Simulation summary

Si-O bond breaking by F⁻(aq) in SiO2 modeled as a Si(OH)2F-OSiH3 cluster, 6 additional explicit water molecules, 1 M etchant, associative mechanism | r²SCAN-D4/SMD//B3LYP-D4 (remark: this method missed its lab check) | ΔGRC relative to isolated reactants (T = 25 °C): -8.4 kJ mol⁻¹ | Gibbs energy of activation Δ‡G for TS1 measured from the isolated reactants (formation of the Si-F bond, 25 °C): 18.8 kJ mol⁻¹ | G(adduct intermediate) − G(separated reactants) at 25 °C: -7.6 kJ mol⁻¹ | ΔG(isolated reactants → transition state 2) for cleavage of the Si–O bond at 25 °C: 43.3 kJ mol⁻¹ | product-complex free energy at 25 °C, referenced to the free reactants: 6.7 kJ mol⁻¹
a Ga dangling bond (backed by three N) with Ge in place of the Ga near the interface of SiO2 on the polar faces of GaN, 0.6 Å into the GaN from interface 1, the Ga face, (0001), of GaN against SiO2 | HSE06 (remark: one site in one model; the defect moves or rebonds away from this site; this method missed its lab check) | E(+2/+1) − EV, with EV of GaN: 1.21 eV
shorted capacitor of tetragonal (P42/nmc) ZrO2 (100) between RuAl(110) electrodes, 8 cation planes thick, clamped to the polar phase's lattice, pseudocubic indices, fourfold axis in the plane along the polar phase's long axis, CsCl-type RuAl strained to fit the film, abrupt single-domain model | HSE06 band edges on the r²SCAN+rVV10 line-up (remark: this method missed its lab check) | ΦBn averaged over both interfaces: 1.56 eV | hole Schottky barrier φp (top and bottom interface average): 4.19 eV
rhombohedral LAO, silicon-on-aluminum substitution complexed with a nitrogen-on-oxygen substitution, charge 0, atom: Al with 5 O at 1.91 to 1.94 Å and 1 N at 1.95 Å, 2.0 Å from the defect | HSE06 ΔSCF on r²SCAN geometries (remark: such values missed their lab check, which had only other elements) | EB(Al 2p) − EB(Al 2p, perfect crystal): -0.24 eV